First-principles data

| Compound | Symmetry | Case | Functional | High-frequency dielectric constant used as input to AMSET |
|---|---|---|---|---|
| Cd2Ge2As3P | C2 | - | perturbation theory (r2SCAN) | 13.2 |
| magnesium cadmium selenide Mg3Cd5Se16 | P1 | temperature: 600, bands: hse06, carriers: holes, doping: 19 | perturbation theory (r2SCAN) | 7.9 |
| BaSrHgSn intermetallic | F-43m | - | perturbation theory (r2SCAN) | 41.6 |
| AgCuSiTe3 | Cc | temperature: 600, bands: hse06, carriers: holes, doping: 19 | perturbation theory (r2SCAN) | 13.1 |
| Cu2SiTe3 | Cc | - | perturbation theory (r2SCAN) | 14.4 |
| Sb4Se5S | R3m | temperature: 600, bands: hse06, carriers: holes, doping: 19 | perturbation theory (r2SCAN) | 21.5 |
| SnGeTe2 | P63mc | - | perturbation theory (r2SCAN) | 17.4 |
| CdZnAs2P2 | C2221 | temperature: 600, bands: hse06, carriers: electrons, doping: 19 | perturbation theory (r2SCAN) | 11.8 |